| crystal | symmetry | theory | remark | E_mix (ref. SrCu₂O₃ and CdCu₂O₃, both Pmmn) [meV per atom] |
|---|---|---|---|---|
| SrCdCu4O6 | Pmm2 | GGA-PBEsol | doubtful: the cell and its end members may not have kept one structure | 7.560 |